Simulation summary

Task: estimate the transition-state theory on r2SCAN+rVV10 result for the reaction C7H18NSi* → CH2* + C6H16NSi* at a full inhibitor layer of (diethylamino)trimethylsilane (bound by SiMe3(NEt2) → SiC7H18N* + ½ H2; 2.0 per nm²) on bare tungsten(110) (1.48 nm² of surface per supercell) (remark: this method missed its lab check on layers' densities and losses; faster ways of decomposing weren't searched; the product can fall back, so it assumes a further step that takes 1 s; the products may lie far above their lowest places; with estimated vibrations).
Answer: log10 of the net rate per site in s⁻¹, ignoring competing reactions (150 °C) 5.9, log10 of the net rate per site in s⁻¹, ignoring competing reactions (250 °C) 4.6, log10 of the net rate per site in s⁻¹, ignoring competing reactions (350 °C) 3.7 and log10 of the net rate per site in s⁻¹, ignoring competing reactions (450 °C) 3.1